| Compound | Symmetry | System | Method | Remark | Result |
|---|---|---|---|---|---|
| monoclinic Al2Ga4N4SbP | Cm | - | PET-OMat-S (machine-learned potential) | - | average volume per atom 15.0 Å³/atom |
| LiNiAl2 | Fm-3m | - | DFT-LDA | - | density of electronic states g(E) within roughly 0.2 eV on either side of the Fermi level 0.244 states/eV per atom; average Fermi velocity 9.397 10⁵ m/s |
| cubic ScY3O | Pm-3m | - | PET-OMAD-S (machine-learned potential) | without LO-TO splitting | highest phonon wavenumber at q = 0 (without LO–TO splitting) 357 cm-1 |
| trigonal Al3N2As | P3m1 | constrained to the Ga3N2As lattice | DFT (PBEsol) | without LO-TO splitting | highest phonon wavenumber at q = 0 (without LO–TO splitting) 707 cm-1 |
| rhombohedral GaNi3CuZr | R3m | - | DFT-LDA | doubtful: it includes the strain energy of another functional's geometry | alloy formation enthalpy from the F-43m parent compounds ZrNi4Ga and ZrCu4Ga -5.413 meV per atom |
| LiCa2AgI6 | R3 | - | AM05 | - | average volume per atom 35.5 Å³/atom |
| LaAgZn2 | Fm-3m | - | r2SCAN meta-GGA | - | D_calc 7.580 g/cm^3; ⟨dNN⟩ 2.995 Å; length of lattice vector a 6.916 Å; mean La-site bond distance (CN = 8) 2.995 Å |
| trigonal WNbSe3Te | P3m1 | - | r2SCAN+D3(BJ)-ATM | - | density of electronic states g(E) within roughly 0.2 eV on either side of the Fermi level 0.532 states/eV per atom |
| trigonal strontium hexafluorozirconate (SrZrF6) | P312 | - | DFT (PBEsol) | - | average volume per atom 18.5 Å³/atom |
| In4S2TeSe3 | P1 | - | DFT-LDA | doubtful: it includes the strain energy of another functional's geometry | ΔEf -0.44 eV/atom |
| monoclinic Al2CdBa2O6 | C2/m | - | HISS | doubtful | harmonic mean of the directional hole effective masses 1.339 m_e |
| tetragonal NbMo2Sb | P4_2/mmc | - | SOGGA11 | - | ΔEf -0.11 eV/atom |